First-principles data

Mg0.25Pd0.75F2 (P42/mnm), disordered solid solution; r2SCAN; mean nearest-neighbor Mg–F bond distance: 2.02 Å; mean nearest-neighbor Pd–F bond distance: 2.17 Å
YCr0.75Mn0.25O3 (Pnma), disordered solid solution; r2SCAN+U; mean nearest-neighbor Cr–O bond distance: 1.99 Å; mean nearest-neighbor Mn–O bond distance: 2.01 Å
Sn0.857Cr0.143Se2 (P-3m1), disordered solid solution; r2SCAN+rVV10; mean nearest-neighbor Sn–Se bond distance: 2.71 Å; mean nearest-neighbor Cr–Se bond distance: 2.55 Å
(Co0.75Ni0.25)2MnGa (Fm-3m), disordered solid solution; r2SCAN; mean nearest-neighbor Co–Mn bond distance: 2.46 Å; mean nearest-neighbor Co–Ga bond distance: 2.47 Å; mean nearest-neighbor Ni–Mn bond distance: 2.49 Å; mean nearest-neighbor Ni–Ga bond distance: 2.48 Å
GdAl0.625Ga0.375O3 (Pnma), disordered solid solution; r2SCAN; mean nearest-neighbor Al–O bond distance: 1.92 Å; mean nearest-neighbor Ga–O bond distance: 1.97 Å
Sc0.5Mn0.5S (Fm-3m), random alloy; r2SCAN; mean nearest-neighbor Sc–S bond distance: 2.61 Å; mean nearest-neighbor Mn–S bond distance: 2.58 Å
(Fe0.75Rh0.25)2MnAl (I4mm), disordered solid solution; r2SCAN; mean nearest-neighbor Rh–Al bond distance: 2.56 Å
Zr0.938Co0.062O2 (P21/c), disordered solid solution; r2SCAN; mean nearest-neighbor Zr–O bond distance: 2.16 Å; mean nearest-neighbor Co–O bond distance: 2.09 Å
CaSn0.25Rh0.75O3 (Pnma), disordered solid solution; r2SCAN; mean nearest-neighbor Sn–O bond distance: 2.05 Å; mean nearest-neighbor Rh–O bond distance: 2.01 Å
Ca0.375Sr0.625V4O9 (P4/n), disordered solid solution; r2SCAN+U; mean nearest-neighbor Ca–O bond distance: 2.46 Å; mean nearest-neighbor Sr–O bond distance: 2.56 Å
GdGa0.875Sc0.125O3 (Pnma), disordered solid solution; r2SCAN; mean nearest-neighbor Ga–O bond distance: 1.99 Å; mean nearest-neighbor Sc–O bond distance: 2.07 Å
GdGa0.25Sc0.75O3 (Pnma), random alloy; r2SCAN; mean nearest-neighbor Ga–O bond distance: 2.02 Å; mean nearest-neighbor Sc–O bond distance: 2.09 Å
Cu2ZnSi0.75Ge0.25Te4 (I-42m), disordered solid solution; r2SCAN+rVV10; mean nearest-neighbor Si–Te bond distance: 2.55 Å; mean nearest-neighbor Ge–Te bond distance: 2.63 Å
(Fe0.25Ga0.75)2O3 (R-3c), disordered solid solution; r2SCAN+U; mean nearest-neighbor Fe–O bond distance: 2.03 Å; mean nearest-neighbor Ga–O bond distance: 2.00 Å
MgTi0.5Cr1.5O4 (C2/m), random alloy; r2SCAN+U; mean nearest-neighbor Ti–O bond distance: 2.06 Å; mean nearest-neighbor Cr–O bond distance: 2.00 Å
Zr0.25Hf0.75Ge2 (Cmcm), disordered solid solution; r2SCAN; mean nearest-neighbor Zr–Ge bond distance: 2.89 Å; mean nearest-neighbor Hf–Ge bond distance: 2.88 Å